DFT results

Task: estimate the DFT (r2SCAN) result for GdPtAs (space group P6₃/mmc, no. 194).
Answer: volume 20.6 Å³/atom